Pd3Pt2Ga2 (space group C2/m, No. 12); r2SCAN; electric field gradient V_zz at Ga 3.61 ×10²¹ V/m²; η of the EFG at Ga 0.05; unsigned quadrupole coupling constant (QCC) of Ga 14.9 MHz; maximum gallium nuclear quadrupole resonance (NQR) frequency 7.47 MHz
La2PdCu3Sb4 (space group P-4m2, No. 115); r2SCAN; interband imaginary permittivity ε″ at 3 eV 13; interband imaginary permittivity ε″ at 5 eV 7.7